{"compound": "Ba2MgHfS5", "space_group": "Cmc21", "method": "r²SCAN+rVV10 and r²SCAN", "electron polaron effective mass [m_e]": 1.0}
{"compound": "corundum-type Mg4Nb2O9", "method": "r2SCAN meta-GGA", "electron polaron effective mass [m_e]": 3.7}
{"compound": "Sr3AsN", "space_group": "Imma", "method": "r²SCAN+rVV10 and r²SCAN", "electron polaron effective mass [m_e]": 0.50, "polaron effective mass mp* (holes) [m_e]": 1.0}
{"compound": "NbOI3", "space_group": "C2", "method": "r²SCAN+rVV10 and r²SCAN", "electron polaron effective mass [m_e]": 7.0}
{"compound": "fergusonite LuNbO4", "method": "r2SCAN meta-GGA", "electron polaron effective mass [m_e]": 6.6}
{"compound": "Ba3TaAs3O", "space_group": "Pnma", "method": "r²SCAN+rVV10 and r²SCAN", "electron polaron effective mass [m_e]": 1.1}
{"compound": "LaAsO3", "space_group": "P21/c", "method": "r2SCAN meta-GGA", "electron polaron effective mass [m_e]": 4.1}
{"compound": "InAl3Te4", "space_group": "P63mc", "method": "r²SCAN+rVV10 and r²SCAN", "electron polaron effective mass [m_e]": 0.42}
{"compound": "SrBiCuS3", "space_group": "Pnma", "method": "r2SCAN meta-GGA", "electron polaron effective mass [m_e]": 1.8}
{"compound": "V2O5", "space_group": "P21/c", "method": "r²SCAN+rVV10 and r²SCAN", "electron polaron effective mass [m_e]": 1.6}
{"compound": "ZnNi(CN)4", "space_group": "P42/mcm", "method": "r2SCAN meta-GGA", "electron polaron effective mass [m_e]": 4.1}
{"compound": "CuAu-ordered GaSb0.5As0.5", "method": "r²SCAN+rVV10 and r²SCAN", "electron polaron effective mass [m_e]": 0.034, "polaron effective mass mp* (holes) [m_e]": 0.25}
{"compound": "Ca3GeSe4", "space_group": "Pmm2", "method": "r²SCAN+rVV10 and r²SCAN", "electron polaron effective mass [m_e]": 0.61}
{"compound": "Sm2OS2", "space_group": "P21/c", "method": "r2SCAN meta-GGA", "electron polaron effective mass [m_e]": 4.2, "polaron effective mass mp* (holes) [m_e]": 1.7}
{"compound": "BaAu2O4", "space_group": "I41/a", "method": "r2SCAN meta-GGA", "electron polaron effective mass [m_e]": 5.8}
{"compound": "ordered Sn0.5Ge0.25Si0.25", "space_group": "I-42d", "method": "r2SCAN meta-GGA", "electron polaron effective mass [m_e]": 0.022, "polaron effective mass mp* (holes) [m_e]": 0.23}
{"compound": "orthorhombic perovskite SrZrO3", "space_group": "Pnma", "method": "r2SCAN meta-GGA", "electron polaron effective mass [m_e]": 1.4}
{"compound": "LaInPO", "space_group": "R-3m", "method": "r2SCAN meta-GGA", "electron polaron effective mass [m_e]": 2.6, "polaron effective mass mp* (holes) [m_e]": 2.7}
{"compound": "BeCdSi2P4", "space_group": "I-4", "method": "r2SCAN meta-GGA", "electron polaron effective mass [m_e]": 0.45}
{"compound": "La2P3N7", "space_group": "C2/c", "method": "r2SCAN meta-GGA", "electron polaron effective mass [m_e]": 2.6}
{"compound": "monoclinic double perovskite Sr2YNbO6", "method": "r2SCAN meta-GGA", "electron polaron effective mass [m_e]": 1.9}
{"compound": "MgTi2O5", "space_group": "C2/c", "method": "r2SCAN meta-GGA", "electron polaron effective mass [m_e]": 8.7, "polaron effective mass mp* (holes) [m_e]": 7.7}
{"compound": "BiInO3", "space_group": "Pna21", "method": "r2SCAN meta-GGA", "electron polaron effective mass [m_e]": 2.2}
{"compound": "AgPtF5", "space_group": "C2/c", "method": "r2SCAN meta-GGA", "electron polaron effective mass [m_e]": 9.8}
{"compound": "SnBS3", "space_group": "P21/c", "method": "r²SCAN+rVV10 and r²SCAN", "electron polaron effective mass [m_e]": 0.88}
{"compound": "Mg3Ta6O11", "space_group": "P-3m1", "method": "r2SCAN meta-GGA", "electron polaron effective mass [m_e]": 2.0, "polaron effective mass mp* (holes) [m_e]": 3.0}
{"compound": "Ca2ZnMoN4", "space_group": "Pmn21", "method": "r2SCAN meta-GGA", "electron polaron effective mass [m_e]": 3.9, "polaron effective mass mp* (holes) [m_e]": 7.6}
{"compound": "Pb3O2(SO4)", "space_group": "P21/m", "method": "r²SCAN+rVV10 and r²SCAN", "electron polaron effective mass [m_e]": 3.4}
{"compound": "BaVN2", "space_group": "Cmce", "method": "r2SCAN meta-GGA", "electron polaron effective mass [m_e]": 2.8}
{"compound": "Lu(SeO3)F", "space_group": "P21/m", "method": "r2SCAN meta-GGA", "electron polaron effective mass [m_e]": 6.8}
{"compound": "YBiTe3", "space_group": "R3m", "method": "r²SCAN+rVV10 and r²SCAN", "electron polaron effective mass [m_e]": 1.3}
{"compound": "ordered SnSe0.75S0.25", "space_group": "Pm", "method": "r²SCAN+rVV10 and r²SCAN", "electron polaron effective mass [m_e]": 0.26}